Simulation summary

When the etch step (*O)3SiBr + HF(g) + H2O(g) → (*O)2SiBrF + *OH + H2O(g) (HF breaking the Si-O back bond, with H2O as the proton's relay) on hydroxylated α-cristobalite SiO2(101) (4.9 OH/nm², single silanols) (1.63 nm² cell) is calculated with HSE06-D3(BJ)//r²SCAN+rVV10 with a ωB97M-V cluster correction (remark: r2SCAN+rVV10 missed its lab check on barriers), the activation barrier (from the adsorbed state) is 1.49 eV, the transition-state energy (relative to the separated reactants) is 0.25 eV and the reverse barrier (from an intermediate) is 0.42 eV.

When the etch step (*Si)Si(OH)3 + H2O(g) + H2O(g) → *SiH + H2O(g) + Si(OH)4(g) (H2O breaking the last Si-Si back bond, with a second H2O as the proton's relay; once the site has reacted with 2 H2O) on Si(111), with one H on each top Si atom (1.15 nm² cell) is calculated with r²SCAN+rVV10 (remark: this method missed its lab check on barriers), the activation barrier (from an intermediate) is 1.32 eV and the transition-state energy (relative to the separated reactants) is 0.12 eV.